Computed values

Crystal & Space group & Case & Method & Remark & Result & experiment \\
\hline
Y2Mn2CoCuGe4 & C222 & - & HISS & - & magnetic moment per atom 0.99 μB/atom & - \\
Zn3CdBi2P2N8 & P1 & - & DFT-PBEsol & - & softest optical mode frequency at q = 0 (negative if unstable) 73.03 1/cm; ε_∞ (isotropic average) 8.253; n_∞ (orientational average) 2.873 & - \\
Ti2Ru & P-3m1 & - & DFT-r2SCAN & - & volume 15.2 Å^3/atom & - \\
Ba4Au & Pm-3m & - & vdW-DF-C09 & - & near-Fermi-level density of states (DOS, window half-width ≈ 0.2 eV) 0.665 states/eV per atom & - \\
Rh3PtGa2 & P2/m & +2% biaxial strain in the (001) plane & HISS & - & computed band gap E_g 0.00 eV & - \\
K3In2Br5 & I4/mmm & - & DFT-PBEsol & - & reciprocal of the direction-averaged inverse hole effective mass 0.377 mₑ; G_VRH 7.36 GPa; Young's modulus (Voigt–Reuss–Hill average) 19.38 GPa; second-order elastic constant C11 27.42 GPa; second-order elastic constant C12 19.33 GPa & - \\
rhombohedral BiFeO3 & R3c & -2% biaxial strain in the (10-10) plane & DFT-PBEsol & without LO-TO splitting & top zone-centre optical mode 572 1/cm & unstrained BiFeO3 (R3c): highest zone-centre phonon 598.84 cm⁻¹ (E mode, highest Raman-active mode) \\
SrPdCd & P-6m2 & - & DFT-r2SCAN & - & volume 26.5 Å^3/atom & - \\
Zr2InN & R-3m & - & DFT-PBEsol & - & formation energy per atom -1.21 eV per atom & - \\
Ba2Bi2O2S3 & C2/m & -0.75% (100) biaxial strain & DFT-r2SCAN & - & computed band gap E_g 1.97 eV & - \\
Cs2KInCl6 & R-3 & - & DFT-PBEsol & - & formation energy per atom -1.74 eV per atom & - \\
V2WIn & P4/mmm & same cell size and shape as Ti2WIn & HISS & - & magnetic moment per atom 0.95 μB/atom & - \\